DFT results

With DFT-r2SCAN, we obtain for LaCuAl5 (P4/mmm) a n(Al 3p) per atom summed over filled states of 2.0 and a centre of gravity of the occupied Al 3p states with respect to the Fermi energy of -3.40 eV.
With DFT-r2SCAN, we obtain for Ca2Ni2Zn15 (R-3m) a n(Ni 3d) per atom summed over filled states of 9.1, a centre of gravity of the occupied Ni 3d states with respect to the Fermi energy of -1.49 eV, a n(Zn 3d) per atom summed over filled states of 10 and a centre of gravity of the occupied Zn 3d states with respect to the Fermi energy of -7.76 eV.